First-principles data

In7N3As3Sb [Imm2], -2.4% uniaxial strain parallel to [001] by rMS-RPBEl -> near-Fermi-level density of states (DOS, window half-width ≈ 0.4 eV) 0.135 states/eV per atom
YZn3Sb3 [P63/mmc] by SOGGA11 -> near-Fermi-level density of states (DOS, window half-width ≈ 0.4 eV) 0.144 states/eV per atom
Pt4SO3 [I-42m] by PBEsol -> near-Fermi-level density of states (DOS, window half-width ≈ 0.4 eV) 0.238 states/eV per atom, G_H 36.63 GPa, Young's modulus (Voigt–Reuss–Hill average) 103.2 GPa, highest Γ-point phonon frequency of the simulation cell 579.5 cm-1, alloy formation enthalpy from the P42/mmc parent compounds PtS and PtO 7.912 meV atom⁻¹, ν (Hill average) 0.408
Hf2Si [I4/mcm] by LDA (remark: doubtful) -> near-Fermi-level density of states (DOS, window half-width ≈ 0.4 eV) 0.458 states/eV per atom
WAlO4 [P21/c] by AM05 -> near-Fermi-level density of states (DOS, window half-width ≈ 0.4 eV) 0.466 states/eV per atom
CuAl2-type Ta2Ni by r2SCAN -> near-Fermi-level density of states (DOS, window half-width ≈ 0.4 eV) 0.839 states/eV per atom
GdLaON [P2/m] by AM05+U -> near-Fermi-level density of states (DOS, window half-width ≈ 0.4 eV) 0.271 states/eV per atom, spin polarization P close to the Fermi level -0.39 %, highest spin moment of any atom 6.890 μB
Ti3Ta6Mo2W [Immm] by PBEsol -> near-Fermi-level density of states (DOS, window half-width ≈ 0.4 eV) 1.160 states/eV per atom, G_H 73.37 GPa, Young's modulus (Voigt–Reuss–Hill average) 195.4 GPa, highest Γ-point phonon frequency of the simulation cell 237.2 cm-1, alloy formation enthalpy from the Immm parent compounds TiTa2Mo and TiTa2W 0.390 meV atom⁻¹, ν (Hill average) 0.332
HgBiAs [P3m1] by rMS-RPBEl -> near-Fermi-level density of states (DOS, window half-width ≈ 0.4 eV) 0.282 states/eV per atom
NbSi5C4Ge2 [P3m1] by SCAN -> near-Fermi-level density of states (DOS, window half-width ≈ 0.4 eV) 0.274 states/eV per atom
Al4Sb3As [Pm-3m] by HSE06 (remark: doubtful) -> near-Fermi-level density of states (DOS, window half-width ≈ 0.4 eV) 0.416 states/eV per atom
Y6BiO12 [R-3] by r2SCAN -> near-Fermi-level density of states (DOS, window half-width ≈ 0.4 eV) 0.577 states/eV per atom
MgSn2BiAs [Cmc21] by LDA -> near-Fermi-level density of states (DOS, window half-width ≈ 0.4 eV) 0.353 states/eV per atom
Pt5Sn [P-1] by PBEsol -> near-Fermi-level density of states (DOS, window half-width ≈ 0.4 eV) 0.795 states/eV per atom, highest Γ-point phonon frequency of the simulation cell 185.3 cm-1
Sr8RuIr3 [Pm-3m], +2% uniaxial strain along [111] by r2SCAN -> near-Fermi-level density of states (DOS, window half-width ≈ 0.4 eV) 0.728 states/eV per atom, strain energy E_s 0.704 meV atom⁻¹, σ (uniaxial, tension positive) 0.378 GPa
Mo3ZrSe8 [P-3m1], on the lattice of Hf3ZrSe8 by rVV10 -> near-Fermi-level density of states (DOS, window half-width ≈ 0.4 eV) 0.931 states/eV per atom, spin polarization P close to the Fermi level 0.91 %, highest spin moment of any atom 0.101 μB
TaNb2C3 [P-6m2], lattice parameters set to TaMo2C3 values by WC -> near-Fermi-level density of states (DOS, window half-width ≈ 0.4 eV) 0.687 states/eV per atom
ZrTaSn2S8 [C2/m] by TM -> near-Fermi-level density of states (DOS, window half-width ≈ 0.4 eV) 0.262 states/eV per atom
MgIn3Sc4Ni2 [Amm2] by HSE12s -> near-Fermi-level density of states (DOS, window half-width ≈ 0.4 eV) 0.523 states/eV per atom, alloy formation enthalpy from the I4/mmm parent compounds Mg2Sc2Ni and In2Sc2Ni -48.21 meV atom⁻¹
La2GaAl2Ge [Amm2] by HSE06 -> near-Fermi-level density of states (DOS, window half-width ≈ 0.4 eV) 0.359 states/eV per atom
Nb8AsP7 [Cmm2], under an applied pressure of 12 GPa by N12 -> near-Fermi-level density of states (DOS, window half-width ≈ 0.4 eV) 0.209 states/eV per atom
Ga2Se3 [Pbcn] by LDA -> near-Fermi-level density of states (DOS, window half-width ≈ 0.4 eV) 0.295 states/eV per atom
V3CrMo [Cmcm] by LDA -> near-Fermi-level density of states (DOS, window half-width ≈ 0.4 eV) 1.144 states/eV per atom
Fe8B3C [P422] by r2SCAN -> near-Fermi-level density of states (DOS, window half-width ≈ 0.4 eV) 0.470 states/eV per atom, spin polarization P close to the Fermi level -42.11 %, highest spin moment of any atom 2.467 μB